Simulation summary

Formula, Space group, System, Theory, Density of states within about 0.4 eV of the Fermi level [states/eV per atom]
ordered Ta0.875Nb0.125C, P2/m, "neutral Ta-site vacancy (site 3 of 5), 32-atom simulation cell", r²SCAN-L, 0.296